Calculated properties

| formula | symmetry | case | functional | remark | result |
|---|---|---|---|---|---|
| CrWCl5F | P1 | - | HISS | not the ground state | magnetic moment per atom 0.00 Bohr magnetons per atom |
| Ta-Au compound TaAu | #129 | -1.2% uniaxial strain along [100] | DFT-r2SCAN | - | c-axis lattice parameter 8.555 Å; density 17.91 g cm⁻³; average nearest-neighbor distance 2.842 Å; shortest Au–neighbor distance in the first coordination shell 2.842 Å; longest Au–neighbour distance in the first coordination sphere 3.004 Å; mean ε_trans 0.367 % |